Within DFT-PBEsol, CuIn$_3$N$_2$S$_2$ in P$\bar{4}$m2 is found to have a bulk modulus of 102 GPa.